crystal	space group	case	functional	remark	result
I₆Rb₃Y	R-3	-	r2SCAN	-	calculated bandgap 4.0 eV
LiNbO3-type ZnGeO3	R3c	+3.6% shear strain between [1-100] and [11-20]	r2SCAN	-	average nearest-neighbor distance 1.886 Å; shortest Ge–X distance (X in the first shell) 1.855 Å; longest Ge bond length in the first coordination shell 1.981 Å
AsGa₂In₂Sb₃	C2	-	PET-MAD-S 1.6 (machine-learned potential)	-	volume per atom 30 Å³ per atom
InGaAlSb3	Cc	-	MACE-MPA-0 (machine-learned potential)	-	volume per atom 32 Å³ per atom
HgPbTe₂	Pmn2₁	under an applied pressure of 1 GPa	PET-OMat-S (machine-learned potential)	without LO-TO splitting	maximum zone-center phonon frequency (no LO-TO splitting) 130 1/cm
CuIn₃P₂Se₂	P-4m2	-	LDA	without LO-TO splitting	maximum zone-center phonon frequency (no LO-TO splitting) 331 1/cm
BMgPtRh₂	P4/mmm	-	SevenNet-l3i5 (machine-learned potential)	-	E_form -0.5 eV atom⁻¹
I₅Li₂Rb₃	Immm	-	LDA	-	volume per atom 34 Å³ per atom